First-principles data

a-Al2O3 with OH coverage of 7.2 nm⁻², O atom (bonded to C and Hf, and to Al of the surface) of intact adsorbed Hf(OiPr)4, surface coverage 0.45 nm⁻² by PBEsol ΔSCF on r2SCAN+rVV10 geometries (remark: not checked against measurements; one small patch, and a learned potential made the glass; the surface is metastable, as it has a lower form) → core-level O 1s binding-energy shift (relative to O bonded to C and Hf in gaseous Hf(OiPr)4) -0.16 eV
chlorinated (-111) surface of monoclinic HfO2 carrying 2.3 terminal (singly bonded) and 6.9 bridging Cl per nm², O atom (bonded to H and C; donating an H bond to Cl) of intact adsorbed HCOOH, surface coverage 0.76 nm⁻² by HSE06 ΔSCF on r2SCAN+rVV10 geometries (remark: not checked against measurements) → XPS chemical shift of O 1s vs. O bonded to H and C in the free HCOOH molecule -0.56 eV
Ga-Zn-O in the amorphous phase (Ga:Zn at. ratio 5:1), O atom (neighbours Ga at 1.84 Å (which has 4 O), Ga at 1.98 Å (4 O), Ga at 2.12 Å (5 O), Ga at 2.25 Å (5 O); 2.4 Å from the defect) at an O vacancy holding two H (charge 0; as two H on metals; the missing O was bonded to 3 Ga; nearest metals Ga at 1.7 Å, Ga at 1.9 Å, Ga at 2.1 Å, Zn at 2.9 Å and Ga at 3.0 Å) by r2SCAN ΔSCF (remark: not checked against measurements; a learned potential made the glass) → O 1s XPS binding energy shift vs. the mean over O atoms in the defect-free film -0.62 eV
amorphous multicomponent oxide with In, Ga and Zn cations in a mole ratio of 2:3:1, O atom (neighbours Ga at 1.85 Å (which has 4 O), Zn at 2.11 Å (5 O), In at 2.13 Å (6 O), In at 2.24 Å (6 O)), undefected host, quenched structure no. 3 by r2SCAN ΔSCF (remark: not checked against measurements; a learned potential made the glass) → O 1s XPS binding energy shift vs. the mean over O atoms in the defect-free film -0.19 eV
bixbyite In2O3 (Ia-3), Ga on In's site next to Ti on In's site, charge +1, on the In site with 6 O at 2.13 to 2.23 Å, atom: O with 1 Ti at 1.86 Å and 2 In at 2.21 to 2.26 Å, 1.9 Å from the defect by PBEsol ΔSCF on r2SCAN geometries (remark: such values missed their lab check) → O 1s core-level binding energy shift from the defect-free crystal 0.10 eV